DFT results

L12 YPd3 in Pm-3m, (111) surface, 9.4 Å film by PBEsol -> work function 4.1 eV
ZnMg2O3 in No. 65 by GW (G₀W₀@r²SCAN) -> calculated widest gap near the Fermi level 4.657 eV, calculated gap between filled and empty levels 4.657 eV
Ni4Sc3P4 in No. 12 by HSE06 -> density of states within about 0.4 eV of the Fermi level 0.226 states/eV per atom
BiY6Mg5 in No. 71, neutral vacant Y site (next to 2 Bi, 6 Mg and 6 Y), periodic cell with 24 atoms by PBEsol -> density of states within about 0.4 eV of the Fermi level 0.912 states/eV per atom
AlCd2AgSe4 in No. 121, (1 0 0) face, 6.0 Å slab by HISS -> calculated smallest direct gap 2.592 eV
YGa6 in P4/nbm, (101) surface, 11.6 Å film by PBEsol -> surface energy 1.0 J/m²
Pd4BaGe4 in No. 87, (0 0 1) face, 9.5 Å slab by SCAN+rVV10 -> density of states within about 0.2 eV of the Fermi level 0.570 states/eV per atom
YS2 in No. 12, (0 1 0) face, 6.4 Å slab by HISS+SOC -> electron affinity 2.5 eV
IrMgP in No. 14, Pt incorporated on the Ir sublattice, x_Pt = 12.5% by r2SCAN -> lattice constant a 5.335 Å, lattice constant b 5.174 Å, lattice constant c 7.545 Å, mean distance from the doped site to its 3 nearest neighbours 2.366 Å, change in volume per atom 0.437 %
Ni3Pt4Fe2 in No. 12 by HSE06 -> density of states within about 0.2 eV of the Fermi level 0.311 states/eV per atom, spin polarisation near the Fermi level -33.43 %, largest spin moment on one atom 3.639 μB
wurtzite MnTe by r2SCAN (remark: not the ground state) -> largest spin moment on one atom 4.460 μB [experiment: MnTe (NiAs type, P63/mmc): ordered moment = 5 μB (for Mn)]
Al6Ti in No. 12 by WC -> calculated band gap 0.0 eV